Computed values

DFT-r2SCAN predicts that LaCo4Ni5Zn4 (space group I4/mcm) has a volume of 13 Å³ per atom.
r2SCAN+U predicts that YMnFeO4 (space group R3m) has a net moment of 0.0 μB per atom.
r2SCAN+rVV10 gives LiGeI3 (space group P3m1) a density of 4.46 g/cm³, an energy above competing phases of 48 meV/atom and a cohesive energy of 2.69 eV/atom.
DFT-PBE gives Ti6CuAl (space group P-6m2) a net moment of 0.1 μB per atom.
DFT-r2SCAN predicts that SrHgGa (space group P63/mmc) has a density of 7.42 g/cm³, an energy above competing phases of 54 meV/atom, a cohesive energy of 2.23 eV/atom and a states at Fermi level of 0.49 per eV per atom.
DFT-r2SCAN predicts that Mn3Cr2S6 (space group P-3m1) has an energy of formation of -1.0 eV per atom.
DFT-PBE gives KCuCoS2 (space group Cccm) a net moment of 0.0 μB per atom.
DFT-r2SCAN predicts that HgMn2O4 (space group I41/amd) has a density of 7.29 g/cm³, an energy above competing phases of 139 meV/atom and a cohesive energy of 4.19 eV/atom.
DFT-r2SCAN gives Cs3KBr4 (space group I-43m) a net moment of 0.0 μB per atom.
DFT-r2SCAN predicts that SrPbI (space group P4/nmm) has a bulk modulus of 28 GPa.
DFT-HSE06 gives beta-MgCl2 (space group P-3m1) a calculated band gap of 7.0 eV. Experiment gives MgCl2 (R-3m) a band gap of 9.2 eV.
r2SCAN+rVV10 predicts that VF2 (vanadium(II) fluoride) (space group P312) has an energy of formation of -3.0 eV per atom.